crystal, space group, theory, mean atomic volume [Å³/atom]
cubic SrBF4I, "F-43m, cubic", PET-MAD-S 1.6 (machine-learned potential), 17.5
trigonal Nb2W2SeTe7, "P3m1, trigonal", rev-vdW-DF2, 25.4